{"formula": "Zn8S3Te5", "sg": "Pm", "case": "neutral Zn vacancy (site 8 of 8), 32-atom cell", "xc": "r2SCAN meta-GGA", "average displacement of first-nearest-neighbor atoms away from the defect site [angstrom]": -0.161, "largest displacement of a host atom [angstrom]": 0.320}
{"formula": "WCo₂Ni", "sg": "I4/mmm", "xc": "DFT (PBEsol)", "near-Fermi-level density of states (DOS, window half-width ≈ 0.2 eV) [states/eV per atom]": 1.175, "Fermi-surface average of vF [10⁵ m/s]": 2.196, "Hill shear modulus [GPa]": 135.5, "VRH-averaged elastic modulus E [GPa]": 352.6, "elastic constant C11 [GPa]": 406.4, "elastic constant C12 [GPa]": 239.5}